Crystal & Symmetry & Case & Functional & Remark & Result & measured \\
\hline
orthorhombic CH₃PbNO & Pnma, No. 62 & - & optB86b-vdW & - & calculated band gap 3.40 eV & - \\
monoclinic HfNb₂TiO₈ & P2/m, No. 10 & - & DFT (PBEsol) & - & density of states within about 0.4 eV of the Fermi level 0.444 states/eV per atom; spin polarisation near the Fermi level 29.02 %; largest spin moment on one atom 0.522 μB & - \\
orthorhombic UAs₂ & Pnma, No. 62 & +2.4% biaxial strain parallel to (100) & hybrid DFT (HSE06) & - & density of states within about 0.4 eV of the Fermi level 0.130 states/eV per atom; spin polarisation near the Fermi level 40.61 %; largest spin moment on one atom 1.906 μB & unstrained UAs2 (P4/nmm): ordered moment 1.61 μB (for U, neutron diffraction) \\
orthorhombic PbHg₃Te₄ & Amm2, No. 38 & - & PET-OMat-S (machine-learned potential) & - & volume 39.9 Å³ per atom & - \\
chalcopyrite CdSnAs2 & I-42d & +1% uniaxial strain along [100] & DFT (r2SCAN) & - & energy relative to the unstrained cell 0.360 meV/atom; uniaxial stress, positive in tension 0.462 GPa & - \\
monoclinic In₂Se₃S₂ & Cm, No. 8 & - & r2SCAN+rVV10 & doubtful: it includes the strain energy of another functional's geometry & formation energy -0.38 eV per atom & - \\
orthorhombic Ta₂O₅ & Pmmn, No. 59 & [100] axis strained uniaxially by -0.5% & DFT (PBEsol) & - & energy relative to the unstrained cell 0.310 meV/atom; uniaxial stress, positive in tension -1.298 GPa & - \\
tetragonal LiSr₂RuO₆ & I4/m, No. 87 & - & r2SCAN+SOC & - & density of states within about 0.2 eV of the Fermi level 0.367 states/eV per atom; largest spin moment on one atom 0.713 μB; largest orbital moment on one atom, in size 0.075 μB & - \\
monoclinic V₂W₂Mo₃ & C2/m, No. 12 & -2.25% biaxial strain parallel to (001) & DFT (r2SCAN) & - & energy relative to the unstrained cell 22.85 meV/atom; mean in-plane stress, positive in tension -10.99 GPa & - \\
tetragonal Ba₄Zr₃O₁₀ & I4/mmm, No. 139 & under an applied pressure of 4 GPa & DFT (PBEsol) & - & electron effective mass 0.50 electron masses & - \\
SrCaAg4Ge2S8 & P222 & - & hybrid DFT (HSE06) & - & calculated smallest direct gap 1.335 eV & - \\
Ag3POS3 & Cm & - & hybrid DFT (HSE06) & - & density 4.628 g/cm³; mean distance to the nearest neighbour 2.087 Å; lattice constant a 8.715 Å; lattice constant b 7.622 Å; lattice constant c 6.674 Å; β of the conventional cell 130.9 ° & - \\
trigonal InGa₇Se₅S₃ & P3m1, No. 156 & under an applied pressure of 1.5 GPa & HSE06+D3 & - & calculated smallest direct gap 1.881 eV & - \\
Bi2TeO6 & Cmce & -1% uniaxial strain along [010] & hybrid DFT (HSE06) & - & calculated band gap 2.77 eV & - \\
rhombohedral BaCu₄As₂ & R3̄m, No. 166 & - & hybrid DFT (HSE06) & - & density of states within about 0.2 eV of the Fermi level 0.130 states/eV per atom & - \\
orthorhombic Zr₃AlO & Cmcm, No. 63 & +0.5% biaxial strain parallel to (001) & DFT (r2SCAN) & - & longest distance from Al to its first shell of neighbours 2.927 Å; strain normal to the (001) plane -0.381 % & - \\
tetragonal ScCu₂Zn & P4/mmm, No. 123 & - & hybrid DFT (HSE06) & - & elastic Debye temperature 350.8 K & - \\
rhombohedral SnB₂VO₆ & R3̄, No. 148 & [0001] axis strained uniaxially by -2.4% & PBEsol+DMFT & - & largest lasting moment of a d shell in the paramagnet 0.997 μB; largest instantaneous moment of a d shell 1.528 μB & - \\
C6H15Cl3CuN2O & Pna21 & at 1 GPa & rVV10 & without LO-TO splitting & highest zone-center phonon 3227 cm⁻¹ & - \\
rhombohedral MgSc₂SiO₆ & R3̄, No. 148 & - & hybrid DFT (HSE06) & - & calculated band gap 6.44 eV & - \\
tetragonal Ag₂BrI & P4/mmm, No. 123 & - & PBEsol+D3 & - & elastic constant C33 118.7 GPa; elastic constant C44 4.86 GPa; Poisson's ratio (Hill average) 0.403; longitudinal speed of sound in a polycrystal 3.350 km/s; transverse speed of sound in a polycrystal 1.350 km/s; elastic Debye temperature 157.7 K & - \\
monoclinic NaSr₂Fe₂N₃ & C2/c, No. 15 & [100] axis strained uniaxially by -1.5% & hybrid DFT (HSE06) & - & magnetic moment 0.00 μB per atom & - \\
tetragonal Pd₂CuIn & P4/mmm, No. 123 & +2% biaxial strain parallel to (110) & DFT (r2SCAN) & - & lattice constant a 4.069 Å; lattice constant c 3.769 Å; density 10.42 g/cm³; mean distance to the nearest neighbour 2.773 Å; shortest distance from Pd to its first shell of neighbours 2.773 Å; longest distance from Pd to its first shell of neighbours 2.930 Å & - \\
orthorhombic Mg₆CuGa & Amm2, No. 38 & - & DFT (r2SCAN) & - & volume 19.4 Å³ per atom & - \\
tetragonal BaSnCl₄ & P4/mmm, No. 123 & - & PET-MAD-S 1.6 (machine-learned potential) & - & volume 30.0 Å³ per atom & - \\
triclinic Cu₂CdTiSeS₃ & P1, No. 1 & - & DFT (r2SCAN) & - & electron effective mass 0.78 electron masses & - \\
hexagonal Zr₃IrCoNiAl₃ & P6̄, No. 174 & - & LAK & doubtful: it includes the strain energy of another functional's geometry & formation energy -0.70 eV per atom & - \\
tetragonal AlB₄N₅ & I4̄, No. 82 & [001] axis strained uniaxially by +3% & HSE06+BSE & - & refractive index at 589 nm with excitons 2.180 & - \\
tetragonal PdSn₆ & P4/mmm, No. 123 & - & SevenNet-l3i5 (machine-learned potential) & doubtful: it relaxed to a cell whose proportions differ from the given one's by over 8% & elastic constant C44 0.81 GPa; Poisson's ratio (Hill average) 0.460 & - \\
NbMnAs & P-62m & - & DFT (PBEsol) & not the ground state; doubtful: the cell's symmetry or starting geometry may have kept it from a lower structure & bulk modulus 210 GPa & - \\
rhombohedral PSb₂Te₄ & R3̄m, No. 166 & - & rev-vdW-DF2 & - & formation energy 0.04 eV per atom & - \\
rhombohedral Cu₄AsN₇ & R3, No. 146 & - & DFT (r2SCAN) & - & density of states within about 0.4 eV of the Fermi level 0.267 states/eV per atom & - \\